DFT results

unmodified copper (100), ordered monolayer of the alkyne C14H26 (R-C≡CH → RCC* + ½ H2, R = dodecyl), 3.94 × 10¹⁴ molecules/cm², 1 per cell / optB88-vdW on rev-vdW-DF2 geometries (remark: not checked against measurements; noisy by about 0.05 eV) / bare-substrate work function 4.87 eV